crystal	symmetry	system	functional	remark	result
Tl₂AsBi	No. 122	-2.4% biaxial strain parallel to (110)	DFT-r2SCAN	-	unit-cell parameter a 6.605 angstrom; lattice constant c 12.74 angstrom; mass density 8.285 g/cm3; mean nearest-neighbour distance 2.765 angstrom; minimum first-shell coordination distance d_min of Bi 2.935 angstrom; largest Bi–ligand distance in the first coordination shell 2.971 angstrom
TiNbMo6	P4/mmm	+4.5% shear strain between [110] and [001]	DFT-PBEsol	-	N(E) within ~0.2 eV of EF 0.596 states/eV per atom; energy difference ΔE with respect to the unstrained lattice 7.353 meV atom⁻¹; shearing stress (τ) 3.314 GPa
Co₄ZnMgS₈	No. 216	-3% biaxial strain parallel to (111)	TASK	-	calculated lowest direct bandgap 1.116 eV
Al₁₂Mn	No. 204	-	rMS-RPBEl	-	calculated energy gap 0.00 eV
MoTaCN	No. 156	-1% biaxial strain parallel to (0001)	SevenNet-0 (machine-learned potential)	-	atomic volume 10.7 Å³/atom
Nb₂CoBa₃O₉	No. 164	-	DFT-r2SCAN	-	atomic volume 13.6 Å³/atom
MnCrAs₂	No. 31	-	DFT-HSE06	doubtful: it relaxed to a cell whose proportions differ from the given one's by over 8%	atomic volume 17.7 Å³/atom
CuSrBaP₂	No. 36	-1% biaxial strain parallel to (001)	DFT-r2SCAN	-	atomic volume 27.0 Å³/atom